* atomic Cl adlayer on W(110), 1.14 nm² cell: rev-vdW-DF2 (remark: lies above a mixture of thinner and denser layers in rev-vdW-DF2) mean formation energy per adsorbate at 11.4 per nm², against Cl2(g) -2.23 eV
* α-cristobalite SiO2(101) with 4.9 F atoms per nm², etch step F2(g) → 2 F (near the surface, with no covalent bond to it), with none of the surface's bonds parted, where F isn't free, but shares its unpaired electron with O, 2.0 Å away (the first reaction of F2 near the Si-O back bond of (*O)SiF3; once the site has reacted with 2 HF), 1.63 nm² cell: ωB97M-V//r2SCAN+rVV10 (remark: r2SCAN+rVV10 missed its lab check on barriers; a spin crossing wasn't calculated; another bond may react more easily; its electronic state is in doubt) reaction barrier with respect to the adsorbed reactant 1.45 eV, TS energy relative to separated reactants 1.35 eV, reverse activation energy 0.08 eV, Ea,overall (largest rise from any state to a later one) 1.45 eV
* gas-phase dissociative electron attachment e⁻ + SiH3(NHtBu) → SiH3⁻ + NHtBu: B2GP-PLYP-D3(BJ)//ωB97X-D3(BJ) (remark: not checked against measurements) thermochemical onset at 0 K 2.84 eV
* pristine Rh(111), surface Rh atom (bonded to 9 Rh, and to O of the adsorbate; 0.1 Å above the adsorbate-free surface's top heavy atom; one of 4 alike) beside reacted RuO4 (split into O3Ru (on Rh) and O (on Rh)), coverage 1.01 per nm²: r2SCAN ΔSCF on r2SCAN+rVV10 geometries (remark: its lab check passed, but had no case like this; other products may be lower) rhodium 3d5/2 electron binding energy below the Fermi level after calibration against a single experimental peak 307.19 eV, Rh 3d5/2 relative binding energy (substrate line set to zero) -0.03 eV, Rh 3d5/2 XPS shift due to initial-state effects, measured from the substrate's own peak -0.13 eV, core-hole screening contribution to the Rh 3d5/2 BE shift relative to the substrate signal 0.10 eV